DFT results

crystal, space group, case, functional, remark, result
(111) Pd surface, -, 9.0 Å thin film, GGA-PBE, -, density of states within about 0.2 eV of the Fermi level 2.192 states/eV per atom
CaSi2, -, "(11-20)-oriented slab, ~8 Å thick, outermost Ca replaced by Ba", r²SCAN, -, density of states within about 0.2 eV of the Fermi level 0.311 states/eV per atom
(100) FeB-type SiTi surface, Pnma, 6.5 Å thin film, GGA-PBEsol, doubtful, density of states within about 0.2 eV of the Fermi level 0.593 states/eV per atom
(001) Al4Ni3 surface, C2/m, 9.0 Å thin film, vdW-DF2, doubtful, density of states within about 0.2 eV of the Fermi level 0.523 states/eV per atom
(10-10) C3Ti2Zr surface, P-3m1, 5.5 Å thin film, r²SCAN, -, density of states within about 0.2 eV of the Fermi level 0.755 states/eV per atom
PdNiGe2, -, "(100) film, about 9 Å thick (on the ordered crystal's own axes)", r²SCAN, -, density of states within about 0.2 eV of the Fermi level 0.461 states/eV per atom
Nb5CN4, I4/m, "(110) surface, 9.9 Å film", r²SCAN, -, density of states within about 0.2 eV of the Fermi level 0.411 states/eV per atom
NaAlSi, -, "(100) film, about 8 Å thick, with Tl for the outermost Al", r²SCAN, -, density of states within about 0.2 eV of the Fermi level 0.357 states/eV per atom
CuO, -, "(101)-oriented slab, ~8 Å thick", AM05, -, density of states within about 0.2 eV of the Fermi level 0.700 states/eV per atom
FeCoPd2, Pmmm, -, r²SCAN, -, density of states within about 0.2 eV of the Fermi level 0.692 states/eV per atom; mean Fermi velocity 4.012 10⁵ m/s; spin polarisation near the Fermi level -63.45 %; largest spin moment on one atom 3.335 μB
B2 AlIr, -, -, DFT-LDA, doubtful, density of states within about 0.2 eV of the Fermi level 0.254 states/eV per atom
IrNiSi2, Pmn21, -, GGA-PBE, -, density of states within about 0.2 eV of the Fermi level 0.180 states/eV per atom
ZrTiNbN3, Imm2, "(010) surface, 4.4 Å film", r²SCAN, -, density of states within about 0.2 eV of the Fermi level 0.444 states/eV per atom
(010) Pt2Mo-type Ni2V surface, -, 8.9 Å thin film, PW91, -, density of states within about 0.2 eV of the Fermi level 1.325 states/eV per atom
NSc, -, "(001)-oriented slab, ~11 Å thick, outermost Sc replaced by Ti", GGA-PBEsol, -, density of states within about 0.2 eV of the Fermi level 0.302 states/eV per atom
(010) Ge2Na6Zn surface, C2/m, 7.8 Å thin film, PBEsol+D3(BJ), -, density of states within about 0.2 eV of the Fermi level 0.366 states/eV per atom